DFT results

Al2Fe2SiTe2 (space group No. 166)
functional: r2SCAN
magnetization M: 0.00 Bohr magnetons per atom

ordered Ba0.5Sr0.5ZrS3 (space group No. 26)
functional: r2SCANh
magnetization M: 0.00 Bohr magnetons per atom